Compound & Symmetry & System & Theory & Remark & Result \\
\hline
Hf$_{5}$CN$_{4}$ (100) & C2/m & 13.9 Å thick & PBEsol & - & density of states within about 0.2 eV of the Fermi level 0.283 states/eV per atom \\
Zr$_{2}$PdGe$_{2}$ & P4/mbm & - & v2-sregTM & doubtful: the average over energy may be far from the value at the Fermi level itself, and can even change the other way & density of states within about 0.2 eV of the Fermi level 0.464 states/eV per atom \\
TaAu$_{4}$ (110) & I4/mmm & 6.2 Å thick & r2SCAN+D3(BJ) & - & density of states within about 0.2 eV of the Fermi level 0.475 states/eV per atom \\
LaZrPd$_{2}$ & - & slab model of the (110) surface, ~7 Å thick, indexed on the ordered crystal's axes & BLYP & doubtful & density of states within about 0.2 eV of the Fermi level 0.879 states/eV per atom \\
MnPd$_{8}$ (110) & I4/mmm & 11.6 Å thick & mBEEF & - & density of states within about 0.2 eV of the Fermi level 0.871 states/eV per atom; spin polarisation near the Fermi level -26.48 %; largest spin moment on one atom 4.185 μB \\
Ti$_{3}$Ru & Fm$\bar{3}$m & - & r²SCAN & - & density of states within about 0.2 eV of the Fermi level 0.689 states/eV per atom; mean Fermi velocity 4.242 10⁵ m/s; spin polarisation near the Fermi level 0.66 %; largest spin moment on one atom 1.369 μB \\
MgYPd$_{4}$Sn$_{2}$ (10$\bar{1}$0) & R$\bar{3}$m & 5.3 Å thick & optPBE-vdW & - & density of states within about 0.2 eV of the Fermi level 0.483 states/eV per atom \\
MgPdAu$_{6}$ (100) & I4/mmm & 6.0 Å thick & HSE06 & - & density of states within about 0.2 eV of the Fermi level 0.304 states/eV per atom \\
Zr$_{3}$Ir$_{2}$RhAl$_{3}$ & P$\bar{6}$2m & - & r2SCAN+SOC & - & density of states within about 0.2 eV of the Fermi level 0.536 states/eV per atom \\
CaMgZn$_{2}$Al (100) & I$\bar{4}$m2 & 12.6 Å thick & PBEsol & - & density of states within about 0.2 eV of the Fermi level 0.608 states/eV per atom \\
Sc$_{2}$Ta$_{3}$C$_{4}$ (001) & C2/m & 6.9 Å thick & optB88-vdW & - & density of states within about 0.2 eV of the Fermi level 0.618 states/eV per atom \\
MnNi$_{2}$Al$_{3}$ & P4/mmm & - & HSE06 & - & density of states within about 0.2 eV of the Fermi level 0.293 states/eV per atom; spin polarisation near the Fermi level -6.72 %; largest spin moment on one atom 3.436 μB \\